DFT results

[r2SCAN+rVV10 with HSE06 band edges] ζ-Fe2N-type W2C(010) on an orthorhombic Si2N2O(110) substrate (remark: this method failed a lab check: a barrier's change between two metals on one substrate): Schottky barrier to the conduction band = 3.69 eV, Schottky barrier to the valence band = 2.96 eV
[r2SCAN+rVV10] cubic Bi2Sn2O7(110) on top of cubic CdSe(110): work of interfacial separation = 0.501 J/m², d_min (film–substrate) = 2.36 Å, interface dipole = -0.111 eV
[r2SCAN+rVV10 with HSE06 band edges] rhombohedral MgPdF6(0001)/hexagonal MoSe2(0001) heterojunction: hole barrier from MgPdF6 into MoSe2 = -3.50 eV, electron barrier from MoSe2 into MgPdF6 = -0.661 eV
[r2SCAN+rVV10 with HSE06 band edges] LaOCl on MoO3: electron barrier from MoO3 into LaOCl = 4.41 eV